* Mg$_{2}$ZnO$_{3}$ [C2/m]: DFT-r2SCAN net magnetization 0.00 μ_B/atom